Computed values

We ran r2SCAN on TiSn3O8 (Immm, No. 71) and found that its calculated E_g is 2.45 eV.
When the (112) face of Ta4NbGe3 (I4/mcm, No. 140) is calculated with r2SCAN, the surface energy is 2.05 J m⁻².
We ran r2SCAN on the point defect Ar_{i} in BaGdO2 (R-3m, No. 166) and found that its change in total cell magnetisation on addition of one argon atom is 1.29 μ_B.
We ran r2SCAN+rVV10 on orthorhombic Ba2In2O5 and found that its density ρ is 6.40 g cm⁻³, its ΔE vs. competing phases is 10 meV/atom and its atomization energy per atom is 5.04 eV per atom.
We ran r2SCAN on the (010) face of BaPd4P2 (Cmmm, No. 65) and found that its r2SCAN energy change on adsorption of H2S without dissociation is -0.61 eV.
We ran HSE06 on Rb18La5TiSb12O36 (Cm, No. 8) (remark: the magnetic order is undecided) and found that its net magnetic moment μ is 0.01 μB/atom.
When CaMgO2 (Pmmn, No. 59) is calculated with HSE06, the calculated E_g is 6.03 eV.
We ran r2SCAN on RbLa2Se3 (P6_3/mmc, No. 194) and found that its density ρ is 5.17 g cm⁻³, its ΔE vs. competing phases is 20 meV/atom, its atomization energy per atom is 4.83 eV per atom and its D(E_F) is 0.32 per eV per atom.
We ran PBEsol on Dy2FeN3 (Immm, No. 71) and found that its bulk elastic modulus is 194 GPa.
When Y11RuF36 (P1, No. 1) is calculated with r2SCAN, the density ρ is 5.35 g cm⁻³, the ΔE vs. competing phases is 47 meV/atom and the atomization energy per atom is 5.95 eV per atom.
When irarsite (IrAsS) (P2_13, No. 198) is calculated with HSE06, the calculated minimum direct band gap is 2.90 eV and the calculated band gap including spin-orbit coupling is 2.37 eV.
We ran r2SCAN+rVV10 on the (201) face of RbSn3Te4 (Cmmm, No. 65) and found that its WF is 3.83 eV.
We ran HSEsol on CaCd15Zn16Se32 (I-4m2, No. 119) and found that its density ρ is 5.46 g cm⁻³ and its ΔE vs. competing phases is 28 meV/atom.
We ran r2SCANh on Bi17Sc6InO36 (P1, No. 1) and found that its calculated E_g is 3.45 eV.
We ran r2SCAN on the (010) face of Tb2Ir2Pb (C2/c, No. 15) and found that its WF is 3.58 eV.
When K24Ag7RhF48 (P-1, No. 2) is calculated with r2SCAN, the shear elastic modulus is 15 GPa and the Young's modulus E is 40 GPa.
When the point defect H_{i} in Hf6C5 (C2/m, No. 12) is calculated with r2SCAN, the binding energy of a single interstitial H atom is 0.73 eV, the relaxation volume Ω_rel of an interstitial hydrogen atom is -0.1 Å3 and the change in total cell magnetisation on addition of one hydrogen atom is 0.00 μ_B.
We ran r2SCAN on Na6MgTi3Si2O8(PO4)4 (P1, No. 1) and found that its bulk elastic modulus is 99 GPa.
When Ca8O7(O2) (Immm, No. 71) (spin-restricted) is calculated with r2SCAN, the density ρ is 3.30 g cm⁻³ and the atomization energy per atom is 5.45 eV per atom.
We ran r2SCAN on K2Pd2Sn (P-3m1, No. 164) and found that its density ρ is 3.66 g cm⁻³, its ΔE vs. competing phases is -10 meV/atom, its atomization energy per atom is 2.97 eV per atom and its D(E_F) is 0.59 per eV per atom.
When HfTaAl6 (P4/mmm, No. 123) is calculated with PBEsol, the net magnetic moment μ is 0.00 μB/atom.
When WAl35As18P18 (Pm, No. 6) is calculated with r2SCANh, the atomic volume is 21.6 A^3/atom.
We ran r2SCAN+rVV10 on BaIrAs2 (Cmcm) and found that its atomic volume is 22.6 A^3/atom.
We ran RPBE on the (001) surface of Pt5PbSi (P4/mmm) (remark: on the Pt side of (001), next to Pt) and found that its RPBE activation energy for H2O dissociation from the gas phase is 0.72 eV, its DFT-RPBE H2O dissociation barrier relative to the adsorbed molecule is 0.85 eV, its transition-state energy E_TS for dissociative adsorption of H2O with the RPBE functional is 0.72 eV and its E_ads(dissociated H2O, adjacent fragments, RPBE) is 0.25 eV.
We ran r2SCAN on the (301) surface of Co4Ni5 (I4/mmm) (remark: on (301), O next to Co and Ni, H to Co) and found that its H2O dissociated-state energy with the fragments next to each other (r2SCAN meta-GGA) is -1.10 eV.
We ran r2SCAN+rVV10 on BaYCuTe3 (Cmcm, No. 63) and found that its bulk elastic modulus is 42 GPa.
We ran r2SCAN on the (010) surface of Ba4ZnO (Cmcm) and found that its surface energy is 0.35 J m⁻².
When CaC2S2O6F6 (R-3, No. 148) is calculated with HSE06, the calculated E_g is 8.56 eV.
When LaNiSb (P6_3/mmc, No. 194) is calculated with r2SCAN+rVV10, the bulk elastic modulus is 91 GPa.
When γ-TiAl is calculated with r2SCAN, the density ρ is 3.86 g cm⁻³, the atomization energy per atom is 4.58 eV per atom and the D(E_F) is 0.76 per eV per atom. When TiAl (L1_0, P4/mmm) is measured, the cohesive energy is 4.51 eV per atom. When TiAl (γ, L1_0, P4/mmm) is measured, the density is 3.837 g/cm³.
When Ca2MgIn8 (P4/mmm, No. 123) is calculated with r2SCAN, the net magnetic moment μ is 0.00 μB/atom.
We ran r2SCAN on the (11-23) face of delafossite PdRhO2 and found that its surface energy is 1.62 J m⁻².